DFT results

Task: estimate the DFT-r2SCAN result for Cr2CoRh9 in P4/mmm, tetragonal.
Answer: net magnetization 0.044 T and spin polarisation at the Fermi level 31 %

Q: What does r2SCAN+rVV10 give for Na2Sc2PaSe6 in C2/m, monoclinic?
A: The net magnetization is 0.041 T.